With r2SCAN, we obtain for the 10 O atoms (those within 4 Å of the defect) at interstitial H (charge -1; as H on metal; nearest metals In at 1.7 Å, Zn at 2.8 Å, Ga at 3.6 Å and Ga at 3.8 Å) in low-density amorphous InGaZnO4 (4.75 g/cm³) (remark: not checked against measurements; a learned potential made the glass; usually not the lowest form at this charge; without the cell's charged background, about 0.2 eV higher per unit of positive charge) a mean O 1s binding energy shift in the initial-state approximation, relative to the same atoms without the defect of -0.17 eV.